Y2AgAuS4 in P-6m2
functional: r2SCAN+rVV10
mean Bader charge (Ag): 0.37 e
mean Bader charge (Y): 2.05 e
mean Bader charge (Au): 0.17 e
mean Bader charge (S): -1.16 e

Ba8As5Te in I-4
functional: r2SCAN+rVV10
volume: 35.8 Å³/atom

tin dioxide (SnO2) in I4/m
functional: r²SCAN
bulk modulus: 110 GPa
observed: SnO2 (cassiterite (rutile structure), P42/mnm): bulk modulus = 212.3 GPa (298 K, adiabatic)

BaSr6Ca5 in Immm
functional: r²SCAN
nearest neighbours (Sr–Ca): 4.06 Å
nearest neighbours (Ca–Ca): 4.10 Å
nearest neighbours (Ba–Ca): 4.23 Å